DFT results

Ge2 La1 Pt1 Rh1(100) (P4/nmm) (6.4 Å film) was studied in r²SCAN, where its surface energy equals 1.37 J/m².